CrNi5Zn4 [P4/mmm], (110) surface, 5.5 Å film by r2SCAN+rVV10 (remark: doubtful: it includes the strain energy of another functional's geometry) -> specific surface energy 2.11 J m⁻²
Ba₆InMg₂ [Fmmm], (100) slab, 9.1 Å film by DFT-PBEsol -> specific surface energy 0.41 J m⁻²
PPd₄Si [I4₁/amd], (110) slab, 8.0 Å film by DFT-PBEsol -> specific surface energy 1.18 J m⁻²
AlGa₄N₂P₃ [R3m], (112̄0) slab, 7.2 Å film by DFT-PBEsol -> specific surface energy 0.57 J m⁻²